## hydrogen-covered silicon (001) 2×1 surface, reaction Cl(g) + H* → HCl(g) (abstraction by a radical) at a surface Ge atom next to Si, 2.36 nm² cell
HSE06-D3(BJ)//r²SCAN+rVV10 with a CCSD(T) cluster correction results
remark: not checked against measurements
reaction energy from separated reactants to separated products: -1.26 eV
reaction energy from separated reactants to adsorbed products, before desorption: -1.44 eV
energy needed to release the adsorbed product into the gas phase: 0.19 eV

## RhCl2(ads) → RhCl(ads) + Cl(ads) on the Rh(111) surface
RPBE//rev-vdW-DF2 results
remark: this method puts whole depositions too far uphill
ΔEr (each adsorbed species calculated separately): 0.17 eV

## the reaction cyclo[C(CH2CH3)(SiH)CHCHCHCH]* → (EtCp)* + SiH* on Si-terminated CoSi2(111)
r²SCAN+rVV10//rev-vdW-DF2 results
remark: not checked against measurements
ΔEr (each adsorbed species calculated separately): -0.62 eV

## reaction acac* → CH3C(O)CHC(CH2)O* + H* on Si-terminated MnP-type RhSi(011) (axes b < a < c), acac: acetylacetonate
optB88-vdW//rev-vdW-DF2 results
remark: not checked against measurements
ΔEr (each adsorbed species calculated separately): -0.34 eV

## CH3CHCH2* → CH2CHCH2* + H* on Si-precovered Co/Si-terminated CoSi(100) (15.4 Si/nm²), 1.17 nm² cell
optB88-vdW//rev-vdW-DF2 results
remark: not checked against measurements; the surface itself rearranges; the layer rearranges into a higher form than its reference, and a lower one may exist
ΔEr (each adsorbed species calculated separately): -0.15 eV

## clean TiN(100) surface, reaction Ta(NMe2)5 → Ta(NMe2)4* + NMe2* (Ta(NMe2)5 = pentakis(dimethylamido)tantalum), 1.16 nm² cell
optB88-vdW//r²SCAN+rVV10 results
remark: not checked against measurements
reaction energy with the products still adsorbed and the surface annealed, referenced to the separated reactants: -1.63 eV

## reaction Al(C2H5)2(Cp)* → Al(C2H5)(Cp)* + C2H5* on Al-terminated Al3Ti(110)
RPBE//rev-vdW-DF2 results
remark: this method puts whole depositions too far uphill
ΔEr (each adsorbed species calculated separately): -0.47 eV

## cleavage of adsorbed SiH2Cl2 into adsorbed SiHCl2 and one H adatom on the Si-terminated (021) face of TiSi2 in the C49 structure (lattice constants ordered a < c < b)
r²SCAN+rVV10//rev-vdW-DF2 results
remark: not checked against measurements
ΔEr (each adsorbed species calculated separately): -1.17 eV